[GGA-PBEsol] tetragonal Cu₄ZrS₄(001) surface in No. 121, 5.3 Å film: electron affinity = 4.02 eV
[TM] monoclinic InSeO₃F(100) surface in No. 11, 8.4 Å film: electron affinity = 4.85 eV
[r²SCAN] monoclinic Y₄SnTe₄(010) surface in No. 12, 8.6 Å film: electron affinity = 3.77 eV
[GGA-PBEsol] Cu₂CrS₄, neutral vacancy on the Cr sublattice in a sheet, 28-atom cell: electron affinity = 5.47 eV
[HISS+SOC] SrMg2O3 in Immm, (100) surface, 6.7 Å film: electron affinity = 1.70 eV
[r²SCAN] NiO2, N substituting for O in a sheet, 1 in 24 (remark: doubtful): electron affinity = 7.45 eV
[GGA-PBEsol] Cs2SrMnBr6 in P-3m1, (10-10) surface, 6.7 Å film: electron affinity = 2.85 eV
[r²SCAN] LiLaAg₂P₂, thin (101̄0)-oriented layer, about 15 Å thick (on the ordered crystal's own axes): electron affinity = 4.35 eV